First-principles data

- YCr2AlO6 in R3: DFT (PBEsol) net magnetic moment 0.60 μB per atom